Formula; Symmetry; Case; Theory; Net magnetic moment [μB/atom]
TaMnFeSn; F-43m; (110) surface, 8.6 Å film; HSE06; 1.33
Pd8Cu; -; (110) film, approximately 12 Å thick, {100} in cubic notation, with nickel replacing the outermost palladium; HSE06; 0.45